Formula & System & Method & Remark & Infrared intensity lost (per cell, as that of one line of the same height) [km/mol] \\
\hline
α-cristobalite SiO2(101) with 4.9 single silanols per nm² & loss peak (mostly the O-H stretch of weakly hydrogen-bonded OH bonded to Si; the lower in wavenumber of 2 such) in the infrared difference spectrum (after less before, reacting groups only, field normal to the surface, 20 cm-1 line width) of the step O-H* + Hf(OMe)4 → O-Hf(OMe)3* + MeOH, 1.6 nm² cell & r²SCAN+rVV10 & not checked against measurements; the product may have lower forms & 51 \\